Simulation summary

Compound	Symmetry	Method	Energy of mixing from AlP and GaP in the F-43m structure [meV/atom]
Al₃GaP₄	No. 215	PBEsol	3.088